{"formula": "H_O in low-density a-InGaZnO₄ (5.24 g/cm³)", "xc": "DD-PBE0", "remark": "a learned potential made the glass; not checked against measurements; leaves out levels buried in the valence band; some of its traps are shallow in r2SCAN, and may ionise in a larger cell", "standard deviation over sites of the occupied Kohn-Sham defect level, charge -1 [eV]": 0.42}